First-principles data

- NdFe6Ga6 (Immm), (101) surface: r2SCAN surface energy per unit area 1.54 J/m2
- MgZn3O4 (0 0 1) (I4/mmm): r2SCAN surface energy per unit area 0.90 J/m2
- L12 MnZn3 (Pm-3m), (221) surface: r2SCAN surface energy per unit area 1.28 J/m2
- NdAu3In3 (0 0 1) (Pmmn): r2SCAN surface energy per unit area 0.82 J/m2
- Ir2Ge3 (11-23) (R-3c): r2SCAN surface energy per unit area 1.18 J/m2
- RhCu8 (3 0 1) (I4/mmm): r2SCAN surface energy per unit area 1.62 J/m2
- BaGe7P12 (11-20) (R-3): r2SCAN surface energy per unit area 0.71 J/m2
- ZnFeRhO4 (Imma), (101) surface: r²SCAN+U (remark: may be polar) surface energy per unit area 1.61 J/m2
- CdGaSbTe (11-20) (R3m): r²SCAN+rVV10 surface energy per unit area 0.48 J/m2
- Cu13Ga2 (5 1 -2) (C2/m): r2SCAN surface energy per unit area 1.41 J/m2
- CaAl2O4 (0 1 0) (P21/m): r²SCAN+rVV10 surface energy per unit area 1.29 J/m2
- NiAs-type ScTe (P63/mmc), (20-21) surface: r2SCAN surface energy per unit area 0.74 J/m2
- Hf15SiO32 (1 0 -1) (P1): r²SCAN+rVV10 surface energy per unit area 1.62 J/m2
- HfMoO4 (Cmmm), (130) surface: r2SCAN surface energy per unit area 1.27 J/m2
- A15 Mo3Ge (1 1 1) (Pm-3n): r2SCAN surface energy per unit area 2.76 J/m2
- Sr2Ta2O7 (0 1 0) (Cmcm): r2SCAN surface energy per unit area 0.55 J/m2
- Ba3Sn2 (P43212), (100) surface: r2SCAN surface energy per unit area 0.59 J/m2
- ReRh2Pt2 (I4/mmm), (105) surface: r2SCAN surface energy per unit area 2.15 J/m2
- ScTiN2 (10-14) (R-3m): r2SCAN surface energy per unit area 1.41 J/m2
- zinc-blende CuI (1 0 0): r2SCAN surface energy per unit area 0.14 J/m2
- elpasolite Cs2NaYF6 (1 0 0) (Fm-3m): r²SCAN+rVV10 surface energy per unit area 0.49 J/m2
- TiVN (0 1 2) (Pmn21): r2SCAN surface energy per unit area 2.56 J/m2
- MoGa2 (Fddd), (311) surface: r²SCAN+rVV10 surface energy per unit area 1.86 J/m2
- Ca3GaN (2 1 1) (Pm-3m): r2SCAN surface energy per unit area 0.77 J/m2